First-principles data

According to r²SCAN+rVV10, CeIrI (space group P-3m1) has a magnitude of e²qQ/h at the I site of 45.9 MHz and a position of the highest-frequency peak in the iodine NQR spectrum of 13.8 MHz. According to DFT (r2SCAN), Ca2IrPtN (space group P4/mmm) has an EFG tensor eigenvalue Vzz for Ir of -58.4 ×10²¹ V/m² and a ηQ(Ir) of 0.00.